Within r²SCAN, a (100)-oriented surface of RbBiMo$_2$O$_8$ (rubidium bismuth molybdate) (space group P2$_1$/c) is found to have a surface energy of 0.3 J/m^2.